| Formula | System | Functional | Remark | Transition level above valence band of 4H-SiC (-2/-3) [eV] |
|---|---|---|---|---|
| Ti on Si's site near the interface of SiO2 on the polar faces of 4H-SiC | 1.3 Å into the 4H-SiC from interface 2, the C face, (000-1), of 4H-SiC against SiO2, at a site bonded to 4 C | TASK | one site in one model; one charge is only metastable; includes a wider rearrangement of the stack; not converged with the cell's size; its depth differs with its charge | 4.04 |